DFT results

Compound  Space group  Case  Theory  Remark  Result
CoCu₃Sn₆  P2₁/c  (001) surface, 13.7-Å-thick slab  r²SCAN  -  surface energy σ 0.77 J/m^2
Mg₅Pd₄Sn  P4/mmm  aluminum on the magnesium site (site 3 of 3), on 1 of 20 sublattice sites  r²SCAN  -  lattice constant a 3.126 Å; cell length c 17.68 Å; average nearest-neighbor distance at the 4-coordinate dopant site 2.521 Å; lattice volume change on a per-atom basis -0.102 %
Cs₂LiSb  Cmcm  (010) surface, 17.5-Å-thick slab  GGA-PBEsol  -  valence band maximum below the vacuum level 2.41 eV
K₂PtH₄  P4₂/mnm  (100) surface, 8.3-Å-thick slab  DFT-LDA  -  valence band maximum below the vacuum level 4.99 eV
TaNbCo₃Al₃  P4mm  -  SOGGA  -  electronic density of states near the Fermi level (within about 0.4 eV) 0.901 states/eV per atom; spin polarisation of the electronic states near the Fermi level 0.91 %; largest local magnetic moment (spin contribution) 0.388 μB
ordered Sn₀.₅Ge₀.₂₅Si₀.₂₅O₂  Imm2  neutral oxygen self-interstitial, simulation box of 36 atoms  HSE  -  max. displacement of host atoms 0.576 Å
CaIn₃  P6₃/mmc  scandium on the calcium site, on 1 of 6 sublattice sites  r2SCAN+SOC  -  electronic density of states near the Fermi level (within about 0.4 eV) 0.460 states/eV per atom
SrFe₂PAs  I4mm  neutral strontium monovacancy, vs. pure elements, 25 atoms/cell  r²SCAN  -  energy of formation 3.10 eV
L11 PtCu  -  tin on the platinum site, on 1 of 16 sublattice sites  MS0  -  electronic density of states near the Fermi level (within about 0.4 eV) 0.522 states/eV per atom
Ta₂NbMo₅  I4/mmm  (100) surface, 6.7-Å-thick slab  GGA-PBEsol  -  surface energy σ 3.14 J/m^2
TaCu₂  P6/mmm  (112̄0) surface, 6.3-Å-thick slab  r²SCAN  -  mean NN distance 2.506 Å; film thickness (nucleus to nucleus) 4.317 Å; min. internuclear distance 2.457 Å
CaLaPdAu  F4̄3m  (110) surface, 12.7-Å-thick slab  r²SCAN  -  surface energy σ 0.82 J/m^2
HfNb3V2N6  P3m1  Zr substituting for Hf, 1 in 4  GGA-PBEsol  -  ΔE_sub -0.04 eV
K₂CdGeSe₄  I4̄  (100) surface, 11.3-Å-thick slab  HSE  -  surface energy σ 0.21 J/m^2
Pt₂B  P6₃/mmc  (101̄1) surface, 4.9-Å-thick slab  HSE  doubtful  electronic density of states near the Fermi level (within about 0.2 eV) 0.298 states/eV per atom
Ni₂Se₃  R3̄c  (0001) surface, 13.0-Å-thick slab  vdW-DF3-opt1  -  work function φ 5.29 eV